{"formula": "BaHg4Sb2", "sg": "C2/m", "xc": "N12", "density of states within about 0.2 eV of the Fermi energy [states/eV per atom]": 0.399}
{"formula": "CaRhInSn", "sg": "Cmc2_1", "case": "P = 2 GPa", "xc": "r²SCAN+SOC", "density of states within about 0.2 eV of the Fermi energy [states/eV per atom]": 0.434}
{"formula": "1T-NbS2", "sg": "P-3m1", "case": "ε_[1-100] = +1.2%, uniaxial", "xc": "GFN1-xTB (tight binding)", "density of states within about 0.2 eV of the Fermi energy [states/eV per atom]": 1.120, "Fermi velocity averaged over the Fermi surface [10⁵ m/s]": 2.048, "energy relative to the unstrained structure [meV/atom]": 0.712, "longitudinal stress in uniaxial tension (+) or compression (−) [GPa]": 1.079}
{"formula": "O", "sg": "I4/mmm", "case": "at 4 GPa, started as I4/mmm", "xc": "rev-vdW-DF2", "density of states within about 0.2 eV of the Fermi energy [states/eV per atom]": 0.380, "Fermi velocity averaged over the Fermi surface [10⁵ m/s]": 5.657}